Simulation summary

1. cubic AlSb (aluminum antimonide) (F-43m, no. 216), point defect N_{Sb}: DD-RSH-CAM (remark: a charge may not be stable; spin-orbit coupling matters here, and is left out) trap level E_t − E_v (−1/−2) 1.56 eV, trap depth E_c − E_t (−1/−2) 0.23 eV
2. aniline adsorbed on α-cristobalite SiO2(101) with 4.9 single silanols per nm², molecular adsorption, coverage 0.61 nm⁻²: RPA+rSE@PBEsol//r2SCAN+rVV10 (remark: the same calculation in CCSD(T)-corrected RPA+rSE missed its lab check) adsorption energy (negative if bound) -0.80 eV
3. adsorbate-free Ir(111), surface Ir atom (bonded to H and 9 Ir; 0.1 Å above the adsorbate-free surface's top heavy atom) beside reacted HBr (split into Br (on Ir) and H (on Ir)), adsorbed at a surface density of 0.98 × 10¹⁴ per cm²: r2SCAN+rVV10 (remark: other products may be lower) interatomic distance between bonded Ir and H atoms 1.59 Å, shortest Ir-Ir bond distance 2.69 Å, max. Ir-Ir bond distance 2.75 Å
4. β-Si3N4(0001) with 6.0 Si-H and 6.0 NH per nm², reaction Si-H* + BuSH → Si-SBu* + H2 (BuSH = butanethiol), 1.50 nm² cell: ωB97M-V//r2SCAN+rVV10 (remark: r2SCAN+rVV10 missed its lab check on barriers) transition-state energy relative to the adsorbed state 2.31 eV, energy of the transition state with respect to the separated reactants 1.68 eV
5. La in place of Zr at the 180° domain wall on (010) in polar orthorhombic (Pca21) ZrO2, with the tetragonal pattern kept and the polar layers in register, charge -1, defect at (0, 0, 0) of the non-polar parent's cell, one defect per 54 Å² of wall, wall moving with oxygen staying in its cation tetrahedron: PBEsol on r2SCAN+rVV10 geometries (remark: not checked against measurements) pristine-wall migration barrier for the same area of wall 0.098 eV
6. aqueous-phase scission of the Si-O linkage by F⁻ in the Si(OSiH3)(CH3)2-OSiH3 cluster representing a low-κ organosilicate dielectric, 1 M etchant, +3 explicit H2O, direct reaction, no adduct formed: B3LYP-D4/C-PCM (remark: this method missed its lab check; a lower path may exist) free energy rise between the two structures that determine the ωB97M-V barrier (25 °C) 132.8 kJ mol⁻¹
7. indium zinc oxide (amorphous, 1 In per 3 Zn), Zn atom (bonded to 4 O at 1.93 to 1.98 Å) (the higher in coupling of 2 such), melt-quench model no. 2, without defects: r2SCAN with semicore states (remark: such values missed their lab check; a learned potential made the glass) C_Q (e²qQ/h) of ⁶⁷Zn 8.8 MHz
8. non-crystalline In–Ga–Zn oxide with [In]:[Ga]:[Zn] = 1:3:6, In atom (bonded to 5 O; 3.81 Å from the defect) at an O vacancy holding one H (charge -1; as H on metal; the missing O was bonded to 1 Ga and 3 Zn; nearest metals Zn at 1.4 Å, Zn at 1.4 Å, Zn at 1.6 Å, Zn at 3.4 Å and Zn at 3.4 Å): LAK on r2SCAN geometries (remark: such values missed their lab check, which had only other elements; a learned potential made the glass; metals trap two of the electrons, and in HSE06 such forms are almost never as stable as charge +1) ¹¹⁵In C_Q 214 MHz